DFT results

According to PBEsol ΔSCF on r2SCAN+rVV10 geometries, a surface Hf atom (bonded to 5 F and 2 O, and to C of the adsorbate; 0.8 Å below the adsorbate-free surface's top heavy atom) beside intact adsorbed MgCp2 on fluorinated (-111) facet of m-HfO2 (θ_F = 18.3 nm⁻²) (adsorption density 0.76 nm⁻²) (remark: its lab check passed, but had no case like this; the surface is metastable, as it has a lower form; partly dissociated, with a bond stretched by over 18%; a bond of the surface opens; less sure, as electrons probably drifted into a level that the hole pulls down; less sure for a transition metal in a compound) has a core-level Hf 4f7/2 binding-energy shift (relative to the substrate's own line) of 1.46 eV.